Computed values

gaseous PdCl2, name: palladium dichloride; G0W0@ωB97X-D3(BJ)//ωB97X-D3(BJ) (remark: not checked against measurements); negative of the energy of occupied level 19 relative to vacuum, counted from the highest, degenerate levels grouped 25.1 eV
gaseous FeF(CO)2, name: dicarbonylfluoroiron; G0W0@ωB97X-D3(BJ)//ωB97X-D3(BJ) (remark: not checked against measurements; a ground state's spin is unsure); negative of the energy of occupied level 19 relative to vacuum, counted from the highest, degenerate levels grouped 35.9 eV
gaseous Zr(MeCp)Me(OMe), name: methoxo(methyl)(methylcyclopentadienyl)zirconium; G0W0@ωB97X-D3(BJ)//ωB97X-D3(BJ) (remark: not checked against measurements); negative of the energy of occupied level 19 relative to vacuum, counted from the highest, degenerate levels grouped 21.5 eV; negative of the energy of occupied level 20 relative to vacuum, counted from the highest, degenerate levels grouped 21.6 eV; negative of the energy of occupied level 21 relative to vacuum, counted from the highest, degenerate levels grouped 22.5 eV; negative of the energy of occupied level 22 relative to vacuum, counted from the highest, degenerate levels grouped 23.9 eV; negative of the energy of occupied level 23 relative to vacuum, counted from the highest, degenerate levels grouped 26.9 eV; negative of the energy of occupied level 24 relative to vacuum, counted from the highest, degenerate levels grouped 29.6 eV
gaseous MoO2(acac), name: (acetylacetonato)dioxomolybdenum; G0W0@ωB97X-D3(BJ)//ωB97X-D3(BJ) (remark: not checked against measurements); negative of the energy of occupied level 19 relative to vacuum, counted from the highest, degenerate levels grouped 15.8 eV; negative of the energy of occupied level 20 relative to vacuum, counted from the highest, degenerate levels grouped 16.2 eV; negative of the energy of occupied level 21 relative to vacuum, counted from the highest, degenerate levels grouped 17.3 eV; negative of the energy of occupied level 22 relative to vacuum, counted from the highest, degenerate levels grouped 17.8 eV; negative of the energy of occupied level 23 relative to vacuum, counted from the highest, degenerate levels grouped 18.9 eV; negative of the energy of occupied level 24 relative to vacuum, counted from the highest, degenerate levels grouped 20.4 eV
gaseous Ti(MeCp)Br3, name: tribromo(methylcyclopentadienyl)titanium; G0W0@ωB97X-D3(BJ)//ωB97X-D3(BJ) (remark: not checked against measurements); negative of the energy of occupied level 19 relative to vacuum, counted from the highest, degenerate levels grouped 23.3 eV; negative of the energy of occupied level 20 relative to vacuum, counted from the highest, degenerate levels grouped 23.3 eV; negative of the energy of occupied level 21 relative to vacuum, counted from the highest, degenerate levels grouped 23.5 eV; negative of the energy of occupied level 22 relative to vacuum, counted from the highest, degenerate levels grouped 24.7 eV; negative of the energy of occupied level 23 relative to vacuum, counted from the highest, degenerate levels grouped 28.1 eV
gaseous Mo(NtBu)(NMe2), name: (tert-butylimido)(dimethylamido)molybdenum; G0W0@ωB97X-D3(BJ)//ωB97X-D3(BJ) (remark: not checked against measurements); negative of the energy of occupied level 19 relative to vacuum, counted from the highest, degenerate levels grouped 15.3 eV; negative of the energy of occupied level 20 relative to vacuum, counted from the highest, degenerate levels grouped 15.4 eV; negative of the energy of occupied level 21 relative to vacuum, counted from the highest, degenerate levels grouped 15.8 eV; negative of the energy of occupied level 22 relative to vacuum, counted from the highest, degenerate levels grouped 17.4 eV; negative of the energy of occupied level 23 relative to vacuum, counted from the highest, degenerate levels grouped 19.9 eV; negative of the energy of occupied level 24 relative to vacuum, counted from the highest, degenerate levels grouped 22.1 eV
gaseous Ru(cod), name: (1,5-cyclooctadiene)ruthenium; G0W0@ωB97X-D3(BJ)//ωB97X-D3(BJ) (remark: not checked against measurements); negative of the energy of occupied level 19 relative to vacuum, counted from the highest, degenerate levels grouped 20.9 eV; negative of the energy of occupied level 20 relative to vacuum, counted from the highest, degenerate levels grouped 21.4 eV; negative of the energy of occupied level 21 relative to vacuum, counted from the highest, degenerate levels grouped 23.7 eV; negative of the energy of occupied level 22 relative to vacuum, counted from the highest, degenerate levels grouped 25.2 eV